Formula, Space group, System, Functional, Nearest-neighbor Nb-Se distance (charge state +3) [Å], off-centre displacement of the Nb atom at charge +3 [Å], Nearest-neighbor Nb-Se distance (charge state +2) [Å], off-centre displacement of the Nb atom at charge +2 [Å], Nearest-neighbor Nb-Se distance (charge state +1) [Å], off-centre displacement of the Nb atom at charge +1 [Å]
MgSe₂Zn, P4̄m2, "Nb_Mg, chemically ordered alloy", r2SCAN+rVV10, 2.42, 0.01, 2.48, 0.01, 2.55, 0.01